DFT results

## extra lithium atom in phosphosilicate glass with a 1:8 P-to-Si ratio, charge state +1, averaged over cells
r²SCAN results
remark: not checked against measurements; the glass is a bond-switching model
diffusion barrier for 10 Å of travel starting at the global-minimum site: 0.86 eV

## interstitial Zn in amorphous InGaZnO₄, charge state +2, averaged over cells
r²SCAN results
remark: not checked against measurements; a learned potential made the glass; a lower path may be missing
diffusion barrier for 10 Å of travel starting at the global-minimum site: 1.93 eV